tetragonal SnGaCu2La (P4/nmm, No. 129) by r2SCAN -> a-axis length 4.401 Å, c-axis length 10.25 Å
monoclinic ordered InAs0.5Sb0.5 (C2/m, No. 12) by r2SCAN -> a-axis length 13.90 Å, unit cell dimension b 4.107 Å, c-axis length 7.321 Å, calculated density 6.907 g cm⁻³, mean NN distance 2.875 Å, β (conventional cell) 101.3 deg
InN (F-43m), Ni substituting for In, 12.5% Ni by r2SCAN -> a-axis length 4.934 Å, average distance from the impurity site to the 4 nearest atoms 2.001 Å, lattice volume change on a per-atom basis -3.882 %
cubic Al4IrCo3 (Im-3m, No. 229) by PBEsol -> a-axis length 5.755 Å, calculated density 8.310 g cm⁻³, mean NN distance 2.492 Å, avg. distance from Ir to its 8 NNs 2.492 Å
Zr2PdAu (P4/mmm) by r2SCAN -> a-axis length 4.349 Å, c-axis length 3.987 Å
orthorhombic Al5Sb3Se3 (Pmm2, No. 25), Si-on-Al substitution (next to 3 Sb and 1 Se), 3.33% Si by r2SCAN -> a-axis length 4.183 Å, unit cell dimension b 12.45 Å, c-axis length 5.998 Å, average distance from the impurity site to the 4 nearest atoms 2.558 Å, lattice volume change on a per-atom basis -0.085 %
monoclinic Mo3Nb2Ta (P2/m, No. 10) by r2SCAN -> a-axis length 2.817 Å, unit cell dimension b 4.483 Å, c-axis length 7.933 Å, calculated density 10.85 g cm⁻³, mean NN distance 2.757 Å, avg. distance from Mo to its 8 NNs 2.789 Å
orthorhombic Mo8W3Nb (Cmmm, No. 65), vanadium-on-Mo substitution (next to 6 Mo and 2 Nb), 4.17% V by r2SCAN -> a-axis length 4.478 Å, unit cell dimension b 9.474 Å, c-axis length 8.934 Å, average distance from the impurity site to the 8 nearest atoms 2.729 Å, lattice volume change on a per-atom basis -0.562 %